compound  symmetry  method  result
monoclinic RbNa2InBr4  P2/m  r2SCAN+rVV10  In quadrupolar coupling magnitude 33.2 MHz; highest-frequency In NQR line 5.52 MHz
rhombohedral K2Cu2OsO6  R-3m  r2SCAN+U  Cu quadrupolar coupling magnitude 57.9 MHz; highest-frequency Cu NQR line 29.0 MHz; principal EFG component Vzz at the O site 5.84 ×10²¹ V/m²; quadrupole asymmetry parameter for oxygen 0.01; O quadrupolar coupling magnitude 3.62 MHz; highest-frequency O NQR line 1.08 MHz